Within LDA, Ba4TlIn3Sb4 (Cm) (remark: doubtful: it includes the strain energy of another functional's geometry) is found to have an energy of mixing from BaTlSb and BaInSb in the P63mc structure of 1.095 meV/atom.